First-principles data

Within transition-state theory on r2SCAN+rVV10, the reaction Mo(CO)5* + H2 → Mo(CO)4(H2)* + CO on amorphous SiO2 (4.1 OH/nm²) after the reaction Mo(CO)6 → Mo(CO)5* + CO (1.45 nm² slab cell, gas phase at 10 Pa) (remark: not checked against measurements; a higher saddle may lie on the way; an unconfirmed saddle; from a constrained structure, not a true saddle; one patch of a glass that a learned potential made; the slab has a lower form) is found to have a log10 of the net rate per site in s⁻¹ at 150 °C, ignoring competing reactions of -10.0, a log10 of the net rate per site in s⁻¹ at 250 °C, ignoring competing reactions of -7.4, a log10 of the net rate per site in s⁻¹ at 350 °C, ignoring competing reactions of -5.6 and a log10 of the net rate per site in s⁻¹ at 450 °C, ignoring competing reactions of -4.3.
Within transition-state theory on ωB97M-V//r2SCAN+rVV10, the reaction [C4H7O2]* + Ru(EtCp)2 → EtCp* + [C4H7O2]Ru(EtCp) (Ru(EtCp)2 = bis(ethylcyclopentadienyl)ruthenium) at a full inhibitor layer of butanoic acid (bound by nPrCOOH + NH2* → C4H7O2* + NH3; 4.3 per nm²), less one molecule per cell, on amorphous Si3N4 with 4.3 NH2 and 4.3 NH per nm² (1.16 nm² cell, gas at 10 Pa) (remark: not checked against measurements; from a constrained structure, not a true saddle; its edge-sharing tetrahedra may be unusually reactive; one patch of a glass that a learned potential made; the final products' energy is unknown; the slab has a lower form; with estimated vibrations) is found to have a log10 of the net rate per site in s⁻¹ at 150 °C, ignoring competing reactions of -55.5, a log10 of the net rate per site in s⁻¹ at 250 °C, ignoring competing reactions of -45.2 and a log10 of the net rate per site in s⁻¹ at 350 °C, ignoring competing reactions of -38.1.
Within transition-state theory on r2SCAN+rVV10, the reaction HfCp(NMe2)3 → Hf(C5H5)(NMe2)2* + NMe2* (HfCp(NMe2)3 = (cyclopentadienyl)tris(dimethylamido)hafnium) at a full inhibitor layer of trimethylamine (bound by NMe3 → C3H8N* + ½ H2; 3.2 per nm²), less one molecule per cell, on bare Ru(0001) (1.57 nm² cell, gas at 10 Pa) (remark: not checked against measurements; an unconfirmed saddle; the inhibitors move aside, over an unknown barrier; the product can fall back, so it assumes a further step that takes 1 s; with estimated vibrations) is found to have a log10 of the net rate per site in s⁻¹ at 150 °C, ignoring competing reactions of -26.9, a log10 of the net rate per site in s⁻¹ at 250 °C, ignoring competing reactions of -25.7 and a log10 of the net rate per site in s⁻¹ at 350 °C, ignoring competing reactions of -24.8.